Simulation summary

formula  symmetry  system  method  remark  result
Fr2Sb2As  Fmmm  -  HSE  -  electron band mass 1.30 m0
MgW2O6  Pmn2_1  point defect N_O (site 1 of 4), 1 out of 24  N12  doubtful: it includes the strain energy of another functional's geometry  substitutional energy 2.52 eV
Nb5Pd2  I4/mmm  (100) facet, d_slab = 8.2 Å  r²SCAN  -  surface formation energy 2.45 J/m2
Ti3Nb2Al2  R-3m  (0001) facet, d_slab = 6.7 Å  DFT-LDA  -  density of electronic states g(E) within roughly 0.2 eV on either side of the Fermi level 1.522 states/eV per atom
MgCdHg2Te4  R3m  point defect Zn_Cd, 1 out of 4  r²SCAN+rVV10  -  substitutional energy 0.06 eV
RhPdBi4  P4/mmm  (101) surface, 7.7 Å film  HSE12s  -  workfunction 4.28 eV
RhPd2Cu5  Fmmm  point defect Zn_Rh, 1 out of 4  r²SCAN  -  a 5.431 Å; b 5.426 Å; length of lattice vector c 13.78 Å; average distance from the dopant site to its 12 nearest neighbors 2.582 Å; volumetric strain based on volume per atom -0.334 %
GeSnSiC3  P1  -  PET-OMat-S (machine-learned potential)  -  Voigt–Reuss–Hill shear modulus 100.2 GPa; Young's modulus E in the Hill approximation 244.4 GPa; maximum zone-centre vibrational frequency of the computational cell 928.0 cm^-1; ν (Hill average) 0.220; v_L (polycrystal) 7.205 km s⁻¹; aggregate shear-wave velocity V_S 4.316 km s⁻¹